compound & symmetry & method & result \\
\hline
C8H7IO & Cc & r2SCAN+rVV10 & m$_e$* (DOS) 16 m_0; 300 K effective density of conduction-band states N$_C$ 1.6e+21 per cm³; energy separation between the two lowest conduction bands 0.00 eV; m$_h$* 4.2 m_0; hole DOS mass m$_{dh}$ 4.7 m_0; effective density of states in the valence band at 300 K 2.6e+20 per cm³ \\
Br$_2$Cl$_6$CsPu & P$\bar{1}$ & r2SCAN+rVV10 & m$_e$* (DOS) 21 m_0; 300 K effective density of conduction-band states N$_C$ 2.4e+21 per cm³; E(next same-spin CB) − E(lowest CB) 0.18 eV; exchange splitting between the conduction band minima of the two spin channels 0.56 eV; m$_h$* 5.4 m_0; hole DOS mass m$_{dh}$ 3.8 m_0 \\
AuTl$_2$Cl$_4$ & No. 123 & r2SCAN+rVV10 & m$_e$* (DOS) 15 m_0; 300 K effective density of conduction-band states N$_C$ 1.4e+21 per cm³; E(next same-spin CB) − E(lowest CB) 1.75 eV; m$_h$* 5.0 m_0; hole DOS mass m$_{dh}$ 11 m_0; effective density of states in the valence band at 300 K 9.4e+20 per cm³ \\
C$_{14}$H$_{16}$MgN$_2$O$_{12}$ & No. 2 & r2SCAN+rVV10 & m$_e$* (DOS) 13 m_0; 300 K effective density of conduction-band states N$_C$ 1.2e+21 per cm³; energy separation between the two lowest conduction bands 0.00 eV; m$_h$* 8.6 m_0; hole DOS mass m$_{dh}$ 7.5 m_0; effective density of states in the valence band at 300 K 5.1e+20 per cm³ \\
K3MnCr2S6 & C2/m & r2SCAN & m$_e$* (DOS) 1.9 m_0; 300 K effective density of conduction-band states N$_C$ 6.4e+19 per cm³; E(next same-spin CB) − E(lowest CB) 1.17 eV; exchange splitting between the conduction band minima of the two spin channels 1.17 eV; m$_h$* 3.5 m_0; hole DOS mass m$_{dh}$ 3.5 m_0 \\
Cr$_4$OF$_{11}$ & No. 1 & r2SCAN+U & m$_e$* (DOS) 5.8 m_0; 300 K effective density of conduction-band states N$_C$ 3.5e+20 per cm³; E(next same-spin CB) − E(lowest CB) 1.38 eV; exchange splitting between the conduction band minima of the two spin channels 2.23 eV; m$_h$* 12 m_0; hole DOS mass m$_{dh}$ 13 m_0 \\
HfY$_2$Se$_5$ & No. 62 & r2SCAN & m$_e$* (DOS) 0.75 m_0; 300 K effective density of conduction-band states N$_C$ 1.6e+19 per cm³; energy separation between the two lowest conduction bands 0.26 eV; m$_h$* 0.64 m_0; hole DOS mass m$_{dh}$ 0.63 m_0; effective density of states in the valence band at 300 K 1.3e+19 per cm³ \\
Pu$_3$ScRb$_4$Se$_8$ & No. 166 & r2SCAN+rVV10 & m$_e$* (DOS) 19 m_0; 300 K effective density of conduction-band states N$_C$ 2e+21 per cm³; E(next same-spin CB) − E(lowest CB) 0.00 eV; exchange splitting between the conduction band minima of the two spin channels 0.57 eV; hole DOS mass m$_{dh}$ 14 m_0; effective density of states in the valence band at 300 K 1.3e+21 per cm³ \\
FeTl$_2$P$_2$O$_6$ & No. 12 & r2SCAN+U & m$_e$* (DOS) 3.9 m_0; 300 K effective density of conduction-band states N$_C$ 1.9e+20 per cm³; E(next same-spin CB) − E(lowest CB) 0.08 eV; m$_h$* 11 m_0; hole DOS mass m$_{dh}$ 14 m_0; effective density of states in the valence band at 300 K 1.4e+21 per cm³ \\
RuGdO$_4$ & No. 15 & r2SCAN & m$_e$* (DOS) 3.2 m_0; 300 K effective density of conduction-band states N$_C$ 1.4e+20 per cm³; E(next same-spin CB) − E(lowest CB) 0.33 eV; m$_h$* 8.7 m_0; hole DOS mass m$_{dh}$ 8.0 m_0; effective density of states in the valence band at 300 K 5.6e+20 per cm³ \\
La$_4$Te$_3$S$_4$ & No. 12 & r2SCAN+rVV10 & m$_e$* (DOS) 1.9 m_0; 300 K effective density of conduction-band states N$_C$ 6.4e+19 per cm³; energy separation between the two lowest conduction bands 0.30 eV; m$_h$* 1.0 m_0; hole DOS mass m$_{dh}$ 2.3 m_0; effective density of states in the valence band at 300 K 8.7e+19 per cm³ \\
PtBrCl3 & Cc & r2SCAN+rVV10 & m$_e$* (DOS) 7.2 m_0; 300 K effective density of conduction-band states N$_C$ 4.9e+20 per cm³; energy separation between the two lowest conduction bands 0.00 eV; m$_h$* 3.8 m_0; hole DOS mass m$_{dh}$ 4.0 m_0; effective density of states in the valence band at 300 K 2e+20 per cm³ \\
C$_{16}$H$_{19}$BrO$_3$S & No. 2 & r2SCAN+rVV10 & m$_e$* (DOS) 3.4 m_0; 300 K effective density of conduction-band states N$_C$ 1.6e+20 per cm³; energy separation between the two lowest conduction bands 0.16 eV; m$_h$* 3.5 m_0; hole DOS mass m$_{dh}$ 5.4 m_0; effective density of states in the valence band at 300 K 3.1e+20 per cm³ \\
VRb$_2$I$_4$Cl$_2$ & No. 12 & r2SCAN+U+rVV10 & m$_e$* (DOS) 4.8 m_0; 300 K effective density of conduction-band states N$_C$ 2.7e+20 per cm³; E(next same-spin CB) − E(lowest CB) 0.00 eV; m$_h$* 0.90 m_0; hole DOS mass m$_{dh}$ 1.3 m_0; effective density of states in the valence band at 300 K 3.9e+19 per cm³ \\
Ba2Mg(BO3)2 & R-3m & r2SCAN & m$_e$* (DOS) 2.9 m_0; 300 K effective density of conduction-band states N$_C$ 1.2e+20 per cm³; energy separation between the two lowest conduction bands 0.01 eV; m$_h$* 1.6 m_0; hole DOS mass m$_{dh}$ 1.9 m_0; effective density of states in the valence band at 300 K 6.5e+19 per cm³ \\
C$_6$H$_8$N$_2$O$_6$ & No. 2 & r2SCAN+rVV10 & m$_e$* (DOS) 3.6 m_0; 300 K effective density of conduction-band states N$_C$ 1.7e+20 per cm³; energy separation between the two lowest conduction bands 0.12 eV; m$_h$* 27 m_0; hole DOS mass m$_{dh}$ 22 m_0; effective density of states in the valence band at 300 K 2.5e+21 per cm³ \\
Ni$_2$CaF$_6$ & No. 162 & r2SCAN+U & m$_e$* (DOS) 9.5 m_0; 300 K effective density of conduction-band states N$_C$ 7.3e+20 per cm³; E(next same-spin CB) − E(lowest CB) 0.02 eV; exchange splitting between the conduction band minima of the two spin channels 0.55 eV; m$_h$* 23 m_0; hole DOS mass m$_{dh}$ 27 m_0 \\
SnMnY$_2$O$_6$ & No. 146 & r2SCAN+U & m$_e$* (DOS) 0.45 m_0; 300 K effective density of conduction-band states N$_C$ 7.6e+18 per cm³; E(next same-spin CB) − E(lowest CB) 1.46 eV; m$_h$* 3.1 m_0; hole DOS mass m$_{dh}$ 4.6 m_0; effective density of states in the valence band at 300 K 2.5e+20 per cm³ \\
CdAgSrF$_6$ & No. 5 & r2SCAN & m$_e$* (DOS) 10 m_0; 300 K effective density of conduction-band states N$_C$ 8.5e+20 per cm³; E(next same-spin CB) − E(lowest CB) 2.88 eV; exchange splitting between the conduction band minima of the two spin channels 2.89 eV; m$_h$* 13 m_0; hole DOS mass m$_{dh}$ 13 m_0 \\
Cu$_3$O$_2$Cl$_2$ & No. 2 & r2SCAN+rVV10 & m$_e$* (DOS) 3.1 m_0; 300 K effective density of conduction-band states N$_C$ 1.4e+20 per cm³; E(next same-spin CB) − E(lowest CB) 0.44 eV; m$_h$* 3.1 m_0; hole DOS mass m$_{dh}$ 8.7 m_0; effective density of states in the valence band at 300 K 6.5e+20 per cm³ \\
MnRaO$_3$ & No. 194 & r2SCAN+U & m$_e$* (DOS) 1.8 m_0; 300 K effective density of conduction-band states N$_C$ 5.9e+19 per cm³; E(next same-spin CB) − E(lowest CB) 0.09 eV; m$_h$* 4.5 m_0; hole DOS mass m$_{dh}$ 6.3 m_0; effective density of states in the valence band at 300 K 4e+20 per cm³ \\
LiTlSnF4 & P21/m & r2SCAN & m$_e$* (DOS) 2.4 m_0; 300 K effective density of conduction-band states N$_C$ 9.1e+19 per cm³; energy separation between the two lowest conduction bands 0.41 eV; m$_h$* 1.6 m_0; hole DOS mass m$_{dh}$ 3.3 m_0; effective density of states in the valence band at 300 K 1.5e+20 per cm³ \\
SrTe$_3$ & No. 113 & r2SCAN+rVV10 & m$_e$* (DOS) 0.63 m_0; 300 K effective density of conduction-band states N$_C$ 1.3e+19 per cm³; energy separation between the two lowest conduction bands 0.34 eV; m$_h$* 0.68 m_0; hole DOS mass m$_{dh}$ 0.75 m_0; effective density of states in the valence band at 300 K 1.6e+19 per cm³ \\
MoMn$_2$NaF$_8$ & No. 65 & r2SCAN+U & m$_e$* (DOS) 0.36 m_0; 300 K effective density of conduction-band states N$_C$ 5.3e+18 per cm³; E(next same-spin CB) − E(lowest CB) 0.77 eV; exchange splitting between the conduction band minima of the two spin channels 0.33 eV; m$_h$* 4.1 m_0; hole DOS mass m$_{dh}$ 8.7 m_0 \\